First-principles data

| crystal | system | functional | remark | log10 of the rate of crossing the barrier in s⁻¹ (from the gas at 1 Torr, per free site, 250 °C) | log10 of the rate of crossing the barrier in s⁻¹ (from the gas at 1 Torr, per free site, 600 °C) | log10 of the rate constant of crossing the barrier in s⁻¹ (from the adsorbed state, 25 °C) | log10 of the rate constant of crossing the barrier in s⁻¹ (from the adsorbed state, 250 °C) | log10 of the rate constant of crossing the barrier in s⁻¹ (from the adsorbed state, 600 °C) |
|---|---|---|---|---|---|---|---|---|
| α-cristobalite SiO2(101) with 4.9 single silanols per nm² | etch step (*NH)Si(CH3)3 + H2O(g) → *NH2 + Si(CH3)3(OH)(g) (H2O breaking the last Si-N back bond), 1.63 nm² cell | transition-state theory on HSE06-D3(BJ)//r2SCAN+rVV10 | r2SCAN+rVV10 missed its lab check on barriers; a lower path may exist | -6.2 | -3.4 | -11.4 | -1.8 | 3.3 |